{"formula": "HfGeO₄", "sg": "P-4m2", "xc": "DFT (PBEsol)", "remark": "doubtful", "directionally averaged hole effective mass (harmonic mean) [m_0]": 1.675}
{"formula": "Pb₂CaMoO₆", "sg": "Fm-3m", "xc": "DFT (PBEsol)", "remark": "without LO-TO splitting", "highest Γ-point phonon frequency [cm-1]": 839}